{"compound": "SnGeSi₂O₈", "space_group": "P1, no. 1", "system": "+1.6% uniaxial strain along [001]", "method": "DFT (PBE)", "average volume per atom [Å³/atom]": 17.8}
{"compound": "YAl3In2N6", "space_group": "P3m1", "method": "DFT (PBEsol)", "volumetric mass density [g cm⁻³]": 6.246, "average nearest-neighbor distance ⟨d_NN⟩ [Å]": 2.169, "a-axis lattice constant [Å]": 3.115, "c-axis length [Å]": 15.30, "average distance from the In site to its 6 nearest neighbors [Å]": 2.285}
{"compound": "Cs2NiO2", "space_group": "I4/mmm", "method": "r2SCAN meta-GGA", "largest on-site spin moment [μB]": 1.274}
{"compound": "Ge₂N₂O", "space_group": "Cmc2₁, no. 36", "method": "HSE06@PBE", "calculated smallest direct gap [eV]": 4.262}
{"compound": "VOTe", "space_group": "Pmn21", "method": "r2SCAN meta-GGA", "near-Fermi-level density of states (DOS, window half-width ≈ 0.2 eV) [states/eV per atom]": 0.322, "spin polarization around the Fermi energy [%]": 73.15, "largest on-site spin moment [μB]": 1.652}
{"compound": "NaCuVN₂", "space_group": "P4̄m2, no. 115", "method": "DFT (PBEsol)", "volumetric mass density [g cm⁻³]": 4.155, "average nearest-neighbor distance ⟨d_NN⟩ [Å]": 2.079, "a-axis lattice constant [Å]": 3.458, "c-axis length [Å]": 5.530, "average distance from the Na site to its 10 nearest neighbors [Å]": 2.939}
{"compound": "NiCo₂Si₂", "space_group": "P3m1, no. 156", "method": "MACE-MPA-0 (machine-learned potential)", "K_0 [GPa]": 193}
{"compound": "Al3PAsSb", "space_group": "P3m1", "method": "PET-OMat-S (machine-learned potential)", "remark": "without LO-TO splitting", "highest optical phonon frequency at Γ [cm⁻¹]": 409}